DFT results

rhombohedral aluminum indium oxide (AlInO3) [No. 161], (11-20) face, slab thickness = 7.8 Å
functional: PBE+D3(BJ)
E_vac − E_CBM: 5.00 eV

trigonal Ge2SiC(11-20) slab [No. 156], slab thickness = 7.2 Å
functional: PBE
E_vac − E_CBM: 4.50 eV

monoclinic Ag4GeCS6(010) slab [No. 8], slab thickness = 5.9 Å
functional: r2SCAN
E_vac − E_CBM: 4.60 eV

hexagonal BN [No. 187], ultrathin sheet, layer number N = 1
functional: r2SCAN
E_vac − E_CBM: 0.81 eV
experiment: BN (cubic, F-43m): electron affinity -0.3 eV

orthorhombic ZrGeTe4(110) slab [No. 36], slab thickness = 7.7 Å
functional: r2SCAN
E_vac − E_CBM: 4.31 eV

rhombohedral CdPbSSe(11-20) slab [No. 160], slab thickness = 6.1 Å
functional: vdW-DF-C09
E_vac − E_CBM: 3.15 eV

rhombohedral ordered In0.2Ga0.4Al0.4As(11-20) slab [No. 160], slab thickness = 8.1 Å
functional: LDA
E_vac − E_CBM: 4.33 eV

rhombohedral AgBiPCl [No. 160], ultrathin sheet, layer number N = 1
functional: r2SCAN+D4
remark: doubtful
E_vac − E_CBM: 3.54 eV

tetragonal rubidium gallium fluoride (RbGaF4) [No. 119], (100) face, slab thickness = 14.8 Å
functional: PBE
E_vac − E_CBM: 3.63 eV

trigonal ordered Mg0.5Cd0.5Se(11-20) slab [No. 156], slab thickness = 8.6 Å
functional: PBE+D3(BJ)
E_vac − E_CBM: 4.01 eV

hexagonal gallium selenide (GaSe) [No. 187], ultrathin sheet, 3-layer stack
functional: HSE06@PBE
E_vac − E_CBM: 3.74 eV
experiment: GaSe (phase not stated): electron affinity 3.35 eV

ordered In0.5Ga0.5Se0.5S0.5, ultrathin sheet
functional: HSE06
remark: doubtful
E_vac − E_CBM: 4.01 eV